barium silicide (No. 191) was studied in HSE06, where its average DOS within approximately ±0.2 eV of the Fermi level equals 0.518 states/eV per atom and its mean carrier speed at the Fermi energy equals 6.454 10⁵ m/s. A (111)-oriented surface of bcc vanadium metal (d_slab = 12.0 Å) was studied in r2SCAN, where its average DOS within approximately ±0.2 eV of the Fermi level equals 1.597 states/eV per atom. The (001) surface of Zr4TaN4 (I4/m) (6.9 Å film) was studied in rev-vdW-DF2, where its average DOS within approximately ±0.2 eV of the Fermi level equals 0.515 states/eV per atom. Within r2SCAN, a (110) surface slab of RhNiAl2 (thickness of about 12 Å, with substitution of the outermost Al by Ti) (remark: doubtful) is found to have an average DOS within approximately ±0.2 eV of the Fermi level of 0.550 states/eV per atom. Within SOGGA, a (10-10)-oriented surface of Mo3Co3Al2 (No. 155) (d_slab = 10.0 Å) is found to have an average DOS within approximately ±0.2 eV of the Fermi level of 0.999 states/eV per atom. Within r2SCAN, a (11-20)-oriented surface of AgSn2Sb (No. 166) (d_slab = 6.3 Å) (remark: doubtful) is found to have an average DOS within approximately ±0.2 eV of the Fermi level of 0.502 states/eV per atom. Within HSE06, Sc3Mo4 (I4/mmm) is found to have an average DOS within approximately ±0.2 eV of the Fermi level of 0.611 states/eV per atom. Within r2SCAN, a (001)-oriented surface of TiTaSb (No. 139) (d_slab = 7.1 Å) is found to have an average DOS within approximately ±0.2 eV of the Fermi level of 0.639 states/eV per atom. MgSc2B6 (No. 191) was studied in HSE06, where its average DOS within approximately ±0.2 eV of the Fermi level equals 0.130 states/eV per atom. Within TM, the (11-20) surface of BaPdAs (P-6m2) (4.3 Å film) (remark: doubtful) is found to have an average DOS within approximately ±0.2 eV of the Fermi level of 1.111 states/eV per atom. The (11-20) surface of CoPdGe2Si2 (R3m) (4.0 Å film) was studied in vdW-DF-cx, where its average DOS within approximately ±0.2 eV of the Fermi level equals 0.516 states/eV per atom. A (110)-oriented surface of Mg2La3In (No. 123) (d_slab = 5.5 Å) was studied in PBEsol, where its average DOS within approximately ±0.2 eV of the Fermi level equals 1.110 states/eV per atom.